* cassiterite (tin dioxide): LDA relative energy vs. the Cc polymorph -476.9 meV/atom